Crystal  Symmetry  System  Theory  Ionization potential (IP) [eV]
tetragonal lanthanum niobium oxide LaNbO4  #88  (101) facet, LaO-terminated, with O beneath, from the bulk band edges  r²SCAN  5.60
monoclinic ordered In0.75Al0.25N  #8  (001) facet, terminated by half a plane of In, with N beneath, from the bulk band edges  r²SCAN  4.55
monoclinic barium rhodium silicide BaRh2Si9  #15  (021) facet, terminated by Ba (out of BaRh), with Si, Rh (out of BaRh) and Si beneath, from the bulk band edges  r²SCAN  3.02
rhombohedral Be2(BO3)F  #167  (10-110) facet, terminated by half a plane of F, with O beneath, from the bulk band edges  r²SCAN  9.28